Calculated properties

compound & symmetry & case & functional & remark & result \\
\hline
SrPb$_3$Te$_4$ & Pm$\bar{3}$m, no. 221 & - & PET-OMAD-S (machine-learned potential) & - & formation energy -0.71 eV/atom \\
SrGaSnH & P3m1, no. 156 & +1.6% biaxial strain in the (0001) plane & PBEsol & without LO-TO splitting & highest zone-center phonon frequency 1196 cm-1 \\
antifluorite Rb2S & Fm-3m & +2.25% uniaxial strain along [001] & PBE & - & calculated band gap 1.98 eV \\
hexagonal delafossite CuScO$_2$ & - & - & PET-OMAD-S (machine-learned potential) & without LO-TO splitting & highest zone-center phonon frequency 739 cm-1 \\